Sn3SSe5 [#157], 2D slab, number of layers: 2; r²SCAN+D3(BJ) (remark: doubtful); electron affinity 5.32 eV
Ni2Cu5 (100) surface [#12], 8.2 Å slab; DFT-PBE; computed band gap 0.00 eV